We ran GGA-PBEsol on chlorine diffusion along the Σ5 (210)[001] symmetric tilt grain boundary in fcc rhodium (remark: the same calculation in r2SCAN missed its lab check) and found that its segregation energy from its most stable site in bulk Rh (negative if bound) is -1.58 eV.